DFT results

MoN2 (space group P63/mmc) by revPBE → volume per atom 9.6 Å³ per atom